Compound; Symmetry; System; Theory; Remark; Result
F incorporated interstitially just under the mixed Al–Co termination of CoAl(110); -; 3 F* per cell, areal density 4.4 nm⁻², weakest-binding one moved to its minimum-energy site in the first 2.15 Å under the surface, other F* staying adsorbed; RPBE on rescaled rev-vdW-DF2 geometries; the same calculation in rev-vdW-DF2 missed its lab check on pure metals; energy with respect to surface-adsorbed F 4.50 eV
HfO2; Pca21; Sr on Hf's site next to Sr on Hf's site, charge 0, spin 1, about C1 symmetry, nucleus: Hf with 7 O at 2.02 to 2.27 Å, 4.01 Å from the atom with the most spin; DD-PBE0 on HSE06 geometries; "the electron may be partly the host's own; the isotropic part lacks core polarization"; "isotropic hyperfine coupling constant of ¹⁷⁷Hf 12.5 MHz; ¹⁷⁷Hf anisotropic hyperfine parameter b (A∥ = a + 2b) 2.99 MHz"
(111) surface of silicon with every outermost atom terminated by a single hydrogen atom; -; etch step (*Si)3Si(CH3) + H2O(g) → (*Si)2Si(CH3)(OH) + *SiH (H2O breaking the Si-Si back bond), supercell cross-section 1.15 nm²; r2SCAN+rVV10; this method missed its lab check on barriers; "activation energy from the adsorbed state 2.05 eV; E(TS) − E(separated reactants) 1.92 eV; reverse activation barrier 1.68 eV"
reaction Ru(C2H5)Cp(CO)2* → Ru(CH3CH)Cp(CO)2* + H* on Ru(10-15) precovered with 8.9 O per nm²; -; cell cross-section 1.69 nm^2; r2SCAN+rVV10//rev-vdW-DF2; "the same calculation in rev-vdW-DF2 missed its lab check on clean surfaces' barriers; the layer has a lower arrangement that the search missed; the layer rearranges into a higher form than its reference, and a lower one may exist; the search may have missed a lower arrangement of the layer; any barrier to entering the layer is left out"; transition-state energy relative to the gas-phase reactant -1.20 eV
Si4O5N2/Si(001) interface; -; "Si atom (bonded to 1 H at 1.49 Å and 3 Si at 2.29 to 2.34 Å; bonded to the added H; 0.9 Å into the Si from the interface) at interstitial H (charge -1; 1.0 Å into the Si from the interface) in a stack"; r2SCAN ΔSCF on HSE06 geometries; "atoms' shifts narrowly missed their lab check; one small model of the interface; a bond of the stack has broken; the frozen core made Si's shifts 12% too large in test molecules"; binding-energy shift of the Si 2p photoemission line from its mean position in the defect-free Si interior -0.61 eV
aqueous conversion of [Cr(C2H6NO)(H2O)4]²⁺ (octahedral, quartet, ligand bound by 1 alcohol O and 1 amine N) to [Cr(C2H7NO)(OH)(H2O)4]²⁺ (octahedral, quartet, ligand bound by 1 alcohol O, protonated at amine N); -; "balanced by liquid water; ligand, in any protonation state: ethanolamine"; ωB97M-V/SMD//B3LYP-D4 with no outer waters; not checked against measurements; standard Gibbs energy difference (products − reactants) at 25 °C 12.8 kJ/mol
parallel bilayer of H-WTe2 on PtS2 sliding from AbC AbA to AbC BcB stacking; -; sites labeled bottom to top, uppercase for anions and lowercase for cations, strained to the same lattice parameter; optB86b-vdW; not checked against measurements; "in-plane lattice parameter a 3.535 Å; shift in the vacuum electrostatic potential step, Δ(V_above − V_below) -51.7 mV; switchable 2D sheet polarization (half the size of the change in dipole per area normal to the plane) 0.229 pC/m"
BN (boron nitride); F-43m, No. 216; Mg(B)-Mg(B) complex, charge 0, spin 1, about C2v symmetry, nucleus: N with 4 B at 1.54 to 1.58 Å, 2.38 Å from the atom with the most spin, mean of 4 alike; hybrid DFT (HSE06); probably depends on the cell's size; "¹⁴N isotropic hyperfine coupling constant 1.81 MHz; axial part b of the ¹⁴N hyperfine interaction (A∥ = a_iso + 2b) 1.25 MHz; ¹⁴N nuclear quadrupole coupling constant 0.41 MHz; asymmetry of the EFG tensor 0.69; spin density integrated over the atom's Voronoi cell 0.039 electrons; l = 0 projected spin population in the atom's PAW sphere 0.002 electrons"